Calculated properties

Task: estimate the PBEsol on HSE06 geometries result for substitutional silicon on the nitrogen site in AlN (charge +2, spin 3/2, about C3v symmetry, nucleus: Al with 4 N at 1.85 to 1.94 Å and 1 Al at 2.61 Å, 4.6 Å from the atom with the most spin, mean of 3 alike) (remark: the sign means little, as η is near 1).
Answer: quadrupole coupling eQVzz/h of ²⁷Al -7.77 MHz

Task: estimate the PBEsol on HSE06 geometries result for substitutional carbon on the oxygen site in alpha-Al2O3 (space group R-3c) (charge +3, spin 1/2, about C1 symmetry, nucleus: Al with 5 O at 1.76 to 2.07 Å and 1 C at 2.16 Å, 2.16 Å from the atom with the most spin) (remark: the sign means little, as η is near 1).
Answer: quadrupole coupling eQVzz/h of ²⁷Al 5.17 MHz

Q: What does HSE06 hybrid DFT give for the aluminum–vacancy pair in Si (charge 0, spin 1/2, about C2h symmetry, nucleus: Al with 6 Si at 2.75 to 2.80 Å, part of the defect, 2.75 Å from the atom with the most spin) (remark: sensitive to the k-mesh)?
A: The quadrupole coupling eQVzz/h of ²⁷Al is 1.98 MHz, the field-gradient asymmetry η is 0.32, the net spin on the atom (in its Voronoi cell) is 0.011 electrons, the net s spin on the atom (in its PAW sphere) is -0.009 electrons, the net p spin on the atom (in its PAW sphere) is -0.011 electrons and the net d spin on the atom (in its PAW sphere) is 0.011 electrons.

Q: What does r²SCAN on HSE06 geometries give for substitutional aluminum on the lanthanum site in hexagonal La2O3 (space group P-3m1) (charge +1, spin 1/2, about Cs symmetry, nucleus: Al with 4 O at 1.80 to 1.81 Å, part of the defect, 3.39 Å from the atom with the most spin)?
A: The quadrupole coupling eQVzz/h of ²⁷Al is 7.73 MHz and the net spin on the atom (in its Voronoi cell) is -0.003 electrons.